DFT results

Formula, Symmetry, Case, Functional, Remark, Result
amorphous SiO₂ surface with OH at an areal density of 4.1 nm⁻², -, "B atom (bonded to 3 F, and to O of the surface) of intact adsorbed BF3, θ = 0.69 nm⁻²", HSE06 ΔSCF on r2SCAN+rVV10 geometries, "its lab check passed, but had no case like this; one small patch, and a learned potential made the glass; the surface is metastable, as it has a lower form; at best metastable, as a reacted form is lower", "B 1s BE (vs. E_vac of the adsorbate-free surface, one-point calibration to experiment) 200.62 eV"
"near-interfacial V_O in an amorphous Al₂O₃/SiO₂ bilayer, both layers amorphous", -, "interface 1, depth 5.9 Å into a-SiO₂, 2 silicon neighbors", DFT-HSE06, one site in one model, "total spin moment in charge state -2 0.00 μB; d(Si–Si), shortest across the vacancy in the -2 charge state 6.46 Å"
amorphous Al2O3 with 7.2 OH per nm², -, "N atom (bonded to H and 2 C, and to Al of the surface) of intact adsorbed HNEtMe, coverage 0.90 per nm²", r2SCAN ΔSCF on r2SCAN+rVV10 geometries, "not checked against measurements; one small patch, and a learned potential made the glass; the surface is metastable, as it has a lower form", core-level N 1s binding-energy shift (relative to N bonded to H and 2 C in gaseous HNEtMe) 0.95 eV; initial-state part of the N 1s shift (relative to N bonded to H and 2 C in gaseous HNEtMe) 2.09 eV; final-state (screening) part of the N 1s shift (relative to N bonded to H and 2 C in gaseous HNEtMe) -1.14 eV
the reaction HBr* + O* → OH* + Br* on Mo(321), -, -, RPBE//rev-vdW-DF2, the top lies below the separated reactants or products, energy barrier measured from the isolated adsorbed reactants -0.12 eV
gaseous ZnEt(NH2)⁺, -, "doublet, cation of: amido(ethyl)zinc", ωB97X-D3(BJ), -, net Hirshfeld charge on the Zn atom 0.67 e; Hirshfeld charge on the ethyl group -0.03 e; Hirshfeld charge on the NH2 ligand 0.37 e; Hirshfeld atomic spin population of zinc 0.05; net Hirshfeld spin population (α − β) on CH2CH3 -0.01; Hirshfeld spin density on the amido ligand 0.96
bond scission of adsorbed C₂H₅ that gives CH₃* and CH₂* on Si-terminated WSi₂(112) with the tetragonal crystal structure, -, -, r2SCAN+rVV10//rev-vdW-DF2, not checked against measurements; the surface itself rearranges, "reaction energy relative to isolated adsorbed species, without coadsorbate interactions -0.19 eV"
Si2H6 adsorbed on bare monoclinic ZrO2(-111), -, "coverage 0.75 per nm², intact", rev-vdW-DF2//r2SCAN+rVV10, "not checked against measurements; at best metastable, as a reacted form is lower in r2SCAN+rVV10", Ead (negative values indicate attraction to the surface) -0.74 eV
gaseous Al(tBu)3, -, name: tris(tert-butyl)aluminium, ωB97M-V without VV10//ωB97X-D3(BJ), -, permanent electric dipole moment 0.14 D
SrRu₂Ge₂, I4/mmm, r2SCAN-relaxed structure, LAK + Boltzmann transport with a constant mean free path, not checked against measurements, "transverse Lorentz-force magnetoresistance Δρ/ρ (mean over three axes, B × MFP = 100 T nm) 1.0 %; transverse Lorentz-force magnetoresistance Δρ/ρ (mean over three axes, B × MFP = 1000 T nm) 35 %; longitudinal orbital magnetoresistance Δρ/ρ at Bℓ = 100 T nm, averaged over three axes 0.14 %; longitudinal orbital magnetoresistance Δρ/ρ at Bℓ = 1000 T nm, averaged over three axes 4.1 %"
low-density amorphous InGaZnO₄ (5.24 g/cm³), -, "O atom (neighbours Ga at 1.89 Å (which has 3 O), Zn at 1.99 Å (4 O), In at 2.16 Å (6 O), In at 2.39 Å (5 O); 3.27 Å from the defect) at an O vacancy (charge +1; the missing O was bonded to 1 In, 1 Ga and 1 Zn; nearest metals Ga at 1.7 Å, In at 2.2 Å, Zn at 3.0 Å, Zn at 3.4 Å and Zn at 3.8 Å)", DFT-r2SCAN, a learned potential made the glass; this form is never the stable one in HSE06, s-channel spin population in the atom's projector augmented-wave sphere 0.003 electrons; α minus β p-electron population in the atom's PAW sphere 0.053 electrons
clean GaN (112̄0) facet, -, "reaction SiH4(g) → SiH3* + H* (dissociative adsorption; SiH3 goes to the N atom and H to the Ga atom) at two bonded surface atoms (bare Ga and bare N), surface supercell of 1.14 nm²", r2SCAN+rVV10, -, "d(Si–N) at the TS (bond formed) 1.93 Å; d(H–Ga) at the TS (bond formed) 2.13 Å; R(Si-H) in the transition-state geometry, bond broken 1.58 Å; lower bound on the TS imaginary frequency 161 cm⁻¹"
intermediate IM2 in the attack of H₃PO₄ on Zr(OH)₃-OZr(OH)₃ (a molecular model of ZrO₂) leading to Zr–O cleavage in water, -, "3 further explicit waters, etchant at 1 mol/L, a path on which the metal first binds the new group; at this point: with the bond whole and a new group other than water on the metal", B3LYP-D4/C-PCM, -, r(Zr–O_leaving) 1.962 Å
amorphous Si₃N₄ with 4.3×10¹⁴ cm⁻² NH₂ and 4.3×10¹⁴ cm⁻² NH, -, "tetrakis(ethylmethylamido)hafnium adsorbed, supercell area of 2.33 nm²", transition-state theory on HSE06-D3(BJ)//r2SCAN+rVV10, not checked against measurements; one patch of a glass that a learned potential made; the slab has a lower form, "Ea(molecular desorption, 250 °C) in the Arrhenius rate law 1.25 eV; log10 of the rate constant for non-dissociative desorption in s⁻¹ at 150 °C 6.4; log10 of the rate constant for non-dissociative desorption in s⁻¹ at 250 °C 9.3; log10 of the rate constant for non-dissociative desorption in s⁻¹ at 350 °C 11.2; log10 of the rate constant for non-dissociative desorption in s⁻¹ at 450 °C 12.6"
InMe3/Cu(111) adsorption system with no coadsorbates, -, "adsorbed as the whole molecule, 1.14 per square nanometre", r2SCAN+rVV10, "at best metastable, as a reacted form is lower in r2SCAN+rVV10", "shortest bond length between an In atom of the adsorbate and an Cu atom of the surface 2.81 Å; largest In-C bond length change, adsorbed minus free molecule 0.047 Å"
Br_Ta defect 4.2 Å beneath the Si-terminated (101̄2) surface of TaSi₂, -, relaxed Br position: off-site, RPBE on rescaled rev-vdW-DF2 geometries, the same calculation in rev-vdW-DF2 missed its lab check on pure metals; a host atom moved far off its site, E_f(Br_Ta) vs. HBr(g) − 0.5 H₂(g) and solid Ta 6.34 eV
amorphous indium gallium oxide with an atomic In:Ga ratio of 1:1, -, "In atom (bonded to 6 O; to 7 O without the defect; 2.89 Å from the defect) at interstitial H (charge -1; as a hydroxyl; nearest metals In at 2.4 Å, In at 2.5 Å, Ga at 2.8 Å, In at 2.9 Å and In at 3.0 Å)", DFT-r2SCAN, "such values missed their lab check, which had only other elements; a learned potential made the glass; it may ionize in a larger cell; metals trap two of the electrons, and in HSE06 such forms are almost never as stable as charge +1; includes a lasting rearrangement of the glass", ¹¹⁵In quadrupole coupling C_Q (eQV_zz/h) 97 MHz; EFG asymmetry parameter η 0.31
amorphous Ga-Zn oxide (Ga:Zn = 1:1), -, "O atom (bonded to 1 Ga and 3 Zn; 3.11 Å from the defect) at an O vacancy (charge 0; the missing O was bonded to 2 Ga and 1 Zn; nearest metals Ga at 1.4 Å, Zn at 1.8 Å, Ga at 2.1 Å, Ga at 3.3 Å and Zn at 3.3 Å)", LAK on r2SCAN geometries, such values missed their lab check; a learned potential made the glass, ¹⁷O quadrupolar coupling constant C_Q -3.38 MHz
"thermally activated atomic layer deposition of Ni₂Si via a Ni(PF₃)₄–SiH₃N(CH₃)₂ pulse sequence on (100)-oriented, nickel-terminated δ-Ni₂Si (unit cell with b < a < c)", -, "doses: 10 Pa for 2 s then 100 Pa for 10 s, with 5 s purges", a mean-field microkinetic model on optB88-vdW//rev-vdW-DF2 (worse than guessing on published processes), "this model missed its lab check; growth from the precursor alone may be false; saturation is unsure, as dense layers rebuild the surface; no growth of Ni2Si, with solid C favoured; that may be false, as this functional puts deposition too far uphill", net growth per cycle of nickel at a deposition temperature of 100 °C 0.00 atoms/nm²; net growth per cycle of silicon at a deposition temperature of 100 °C 0.00 atoms/nm²
a single O adatom on W(110), -, -, r2SCAN+rVV10, -, "nearest-neighbour distance to W at the preferred adsorption site 2.05 Å; height above the topmost atom of the clean surface at the most stable adsorption site 1.21 Å; Bader charge at the lowest-energy site -1.17 e; absolute value of the Hirshfeld-projected spin moment on the adatom, most stable site 0.00 μB"
HCHO on the Si-terminated (101̄2) surface of NbSi₂, -, -, rev-vdW-DF2, the surface itself rearranges, closest C(ads)–Si(surf) contact 1.95 Å; closest O(ads)–Nb(surf) contact 2.10 Å; adsorbate C–H bond length 1.10 Å; adsorbate C–O bond length 1.43 Å
a-WO₃ with 4.1 OH/nm² (W native oxide model), -, "reaction O-H* + SiMe2(NMe2)2 → O-SiMe2(NMe2)* + HNMe2 (with further changes of bonds; SiMe2(NMe2)2 = bis(dimethylamino)dimethylsilane), lateral cell area 1.46 nm², under 10 Pa of gas", transition-state theory on rev-vdW-DF2//r2SCAN+rVV10, this method missed its lab check on sticking probabilities; a lower path may exist; one patch of a glass that a learned potential made; other bonds change too; the saddle may be that of another motion, base-10 logarithm of the reverse rate coefficient in s⁻¹ at 250 °C 3.4; log10 of the reactive sticking probability at 250 °C 0.0
Si dangling bond (backed by two Si and one O) with added NH2 near the interface of HfO2 on Si(001), -, "top interface HfO₂/Si(001), no. 1, 0.5 Å on the Si side", DFT-HSE06, one site in one model; shallow levels aren't counted; a lower structure may be missing, stable charge state throughout the Si band gap 0.00 e
aqueous cleavage of the Ge-Ge bond of Ge(GeH3)(OH)2-GeH3 (a cluster model of germanium) by acid hydrolysis with H3O⁺, -, "explicit solvation by 3 extra waters, 1 molar etchant, direct channel, not via an adduct", LC-ωPBE-D3(BJ)/SMD//B3LYP-D4, "this method missed its lab check; probably too high, as the hydronium must stay beside the bond; ωB97M-V's barriers for Ge and SiGe are far above those from measured etch rates", "ΔG‡(25 °C, largest rise from reactants or any earlier minimum) 193.1 kJ mol⁻¹; lg(k/s⁻¹) per bond from Eyring theory at 25 °C and c(etchant) = 1 mol/L -21.0"
"In-Ga-Zn oxide (amorphous, 5:1:3 metal atomic ratio)", -, "O atom (bonded to 2 In and 2 Zn; 3.56 Å from the defect) at an O vacancy (charge +2; the missing O was bonded to 3 In and 1 Zn; nearest metals In at 2.3 Å, In at 2.7 Å, Zn at 2.7 Å, In at 2.8 Å and In at 3.4 Å)", HSE06 on r2SCAN geometries, such values missed their lab check; a learned potential made the glass; includes a lasting rearrangement of the glass, ¹⁷O quadrupolar coupling constant C_Q -2.41 MHz
"NiCp2 adsorbed on Si(100)-(2×1), with one H on each dimer atom", -, "coverage 0.85 per nm², reacted: 2 of its C on 1 Si, inserted into a surface bond, and in the adsorbate 2 Ni-C bonds opened, and in the surface 1 Si-Si bond opened", rev-vdW-DF2//r2SCAN+rVV10, not checked against measurements; other products may be lower, reactive adsorption energy relative to the gas-phase molecule (negative = exothermic) -1.09 eV
amorphous gallium zinc oxide with an atomic Ga:Zn ratio of 1:5, -, "O atom (neighbours Zn at 1.92 Å (which has 3 O), Zn at 1.95 Å (4 O), Zn at 2.01 Å (4 O), Zn at 2.20 Å (4 O)), defect-free, melt-quenched sample 2", r2SCAN ΔSCF, not checked against measurements; a learned potential made the glass, ΔBE(O 1s) relative to the O mean in the defect-free film 0.30 eV
gas-phase reaction [GeMe2]2 → 2 GeMe2, -, -, ωB97M(2)//PBE0-D3(BJ), not checked against measurements; a structure keeps a stray imaginary mode, enthalpy of dissociation at 298 K 150.1 kJ mol⁻¹
"In-Ga-Zn oxide (amorphous, 1:3:6 metal atomic ratio)", -, "O atom (neighbours Ga at 1.93 Å (which has 4 O), Zn at 2.00 Å (4 O), Zn at 2.00 Å (4 O), In at 2.51 Å (5 O); 2.87 Å from the defect) at an O vacancy (charge +2; the missing O was bonded to 1 In and 2 Zn; nearest metals In at 2.3 Å, Zn at 2.6 Å, Zn at 2.9 Å, Zn at 2.9 Å and Zn at 3.1 Å)", HSE06 on r2SCAN geometries, "such values missed their lab check; a learned potential made the glass; the sign means little, as η is near 1", ¹⁷O quadrupolar coupling constant C_Q -2.32 MHz; EFG asymmetry parameter η 0.98
clean (001) surface of C54-type TiSi₂, -, "reaction Hf(NMe2)4 → Hf(NMe2)3* + NMe2* (Hf(NMe2)4 = tetrakis(dimethylamido)hafnium) at a full inhibitor layer of pyridine (bound by pyridine → C5H4N* + H*; 3.8 per nm²), less one molecule per cell,, lateral cell area 1.57 nm², under 10 Pa of gas", transition-state theory on rev-vdW-DF2//r2SCAN+rVV10, "not checked against measurements; an unconfirmed saddle; the inhibitors move aside, over an unknown barrier; the product can fall back, so it assumes a further step that takes 1 s; the slab has a lower form; with estimated vibrations", "log10(net TOF / s⁻¹) at 150 °C, without competing reactions -33.0; log10(net TOF / s⁻¹) at 250 °C, without competing reactions -28.3; log10(net TOF / s⁻¹) at 350 °C, without competing reactions -26.5"
gaseous W(NH2)2, -, name: diamidotungsten, B2GP-PLYP-D3(BJ)//ωB97X-D3(BJ), "the singlet is spin-contaminated, so the true gap may differ much; a ground state's spin is unsure", ΔE_elec(singlet − quintet) 0.29 eV
"bare WC(0001), ending in W versus methylated amorphous SiO2 (a model of SiOCH), with 2.8 Si-CH3 and 1.4 OH per nm²", -, "initial uptake of bis(ethylcyclopentadienyl)ruthenium after the inhibitor aniline (100 Pa; a layer with a one-molecule gap in each cell wherever it stays), precursor at 10 Pa", transition-state theory on optB88-vdW//r2SCAN+rVV10 (no better than guessing on published processes), "r2SCAN+rVV10 missed its lab check on sticking probabilities; first steps on ideal surfaces, not a film's selectivity; one patch of a glass that a learned potential made; the limits are for a further step that takes 1 s or no time; the slab may have a lower form; this approach missed its lab check on selectivity; uptake on SiOCH is rough; uptake on WC(0001) may be too high", lower-bound estimate of the decadic logarithm of the uptake-rate ratio of WC(0001) to SiOCH at 150 °C 14.4; upper bound of the log10 uptake-rate ratio of WC(0001) to SiOCH at 150 °C 18.1
nickel cluster (n = 6) on a bare AlN(101̄0) substrate, -, adsorbed without reacting with the surface, rev-vdW-DF2, the same calculation in r2SCAN+rVV10 missed its lab check, energy of the heaped or upright form less the flat-lying form 0.06 eV